## monoclinic Ac2O(CN2)2 [C2/c]
r²SCAN results
O 2p orbital occupancy per atom: 4.7
DOS-weighted average of E − E_VBM over occupied O 2p states: -1.60 eV
N 2p orbital occupancy per atom: 3.8
DOS-weighted average of E − E_VBM over occupied N 2p states: -2.90 eV

## Y3Mg2TiS8 [R-3m]
r²SCAN results
Y 4d orbital occupancy per atom: 1.7
Ti 3d orbital occupancy per atom: 2.5
DOS-weighted average of E − E_VBM over occupied Ti 3d states: -2.38 eV
S 3p orbital occupancy per atom: 5.0
DOS-weighted average of E − E_VBM over occupied S 3p states: -3.13 eV

## monoclinic ZnGa3Sn [P2_1/m]
r²SCAN results
Zn 3d orbital occupancy per atom: 9.9
centroid of the occupied Zn 3d PDOS (E_F = 0): -7.84 eV
Ga 4s orbital occupancy per atom: 1.3
centroid of the occupied Ga 4s PDOS (E_F = 0): -5.95 eV
Ga 4p orbital occupancy per atom: 2.1
centroid of the occupied Ga 4p PDOS (E_F = 0): -3.70 eV

## tetragonal TaCl4F [I-4]
r²SCAN+rVV10 results
Ta 5d orbital occupancy per atom: 2.6
DOS-weighted average of E − E_VBM over occupied Ta 5d states: -2.88 eV
Cl 3p orbital occupancy per atom: 5.3
DOS-weighted average of E − E_VBM over occupied Cl 3p states: -1.41 eV
F 2p orbital occupancy per atom: 5.5
DOS-weighted average of E − E_VBM over occupied F 2p states: -4.72 eV

## rhombohedral SrCuAu4Zn2 [R-3m]
r²SCAN results
Cu 3d orbital occupancy per atom: 9.8
centroid of the occupied Cu 3d PDOS (E_F = 0): -2.57 eV
Au 5d orbital occupancy per atom: 9.8
centroid of the occupied Au 5d PDOS (E_F = 0): -4.74 eV
Zn 3d orbital occupancy per atom: 10
centroid of the occupied Zn 3d PDOS (E_F = 0): -7.61 eV

## BaZrWN4 [P21/m]
r²SCAN results
Ba 5p orbital occupancy per atom: 6.0
DOS-weighted average of E − E_VBM over occupied Ba 5p states: -11.91 eV
Zr 4d orbital occupancy per atom: 2.0
DOS-weighted average of E − E_VBM over occupied Zr 4d states: -2.93 eV
W 5d orbital occupancy per atom: 3.6
DOS-weighted average of E − E_VBM over occupied W 5d states: -3.73 eV

## cubic Ra2YbPuO6 [Fm-3m]
r²SCAN+U results
Yb 5d orbital occupancy per atom: 1.4
DOS-weighted average of E − E_VBM over occupied Yb 5d states: -3.07 eV
Yb 4f orbital occupancy per atom: 13
DOS-weighted average of E − E_VBM over occupied Yb 4f states: -1.40 eV
Pu 6d orbital occupancy per atom: 1.7
DOS-weighted average of E − E_VBM over occupied Pu 6d states: -3.30 eV

## orthorhombic LaCu4Al [Cmmm]
r²SCAN results
La 5d orbital occupancy per atom: 2.6
centroid of the occupied La 5d PDOS (E_F = 0): -2.39 eV
La 4f orbital occupancy per atom: 0.2
centroid of the occupied La 4f PDOS (E_F = 0): -2.25 eV
Cu 3d orbital occupancy per atom: 9.7
centroid of the occupied Cu 3d PDOS (E_F = 0): -3.15 eV

## Ti3NbGa [P21/m]
r²SCAN results
Ti 3d orbital occupancy per atom: 2.9
centroid of the occupied Ti 3d PDOS (E_F = 0): -1.27 eV
Nb 4d orbital occupancy per atom: 4.4
centroid of the occupied Nb 4d PDOS (E_F = 0): -1.60 eV
Ga 4s orbital occupancy per atom: 1.2
centroid of the occupied Ga 4s PDOS (E_F = 0): -6.87 eV

## monoclinic Sr2Ir2Si2B [C2/m]
r²SCAN results
Ir 5d orbital occupancy per atom: 8.1
centroid of the occupied Ir 5d PDOS (E_F = 0): -3.85 eV
Si 3p orbital occupancy per atom: 3.1
centroid of the occupied Si 3p PDOS (E_F = 0): -3.29 eV
B 2p orbital occupancy per atom: 2.5
centroid of the occupied B 2p PDOS (E_F = 0): -3.57 eV

## monoclinic Gd2Si4CN6 [P2_1/c]
r²SCAN results
C 2p orbital occupancy per atom: 3.8
DOS-weighted average of E − E_VBM over occupied C 2p states: -3.00 eV
N 2p orbital occupancy per atom: 4.4
DOS-weighted average of E − E_VBM over occupied N 2p states: -2.75 eV

## monoclinic Sr7Pd4O15 [Pc]
r²SCAN results
Pd 4d orbital occupancy per atom: 7.9
DOS-weighted average of E − E_VBM over occupied Pd 4d states: -3.80 eV
O 2p orbital occupancy per atom: 5.1
DOS-weighted average of E − E_VBM over occupied O 2p states: -2.32 eV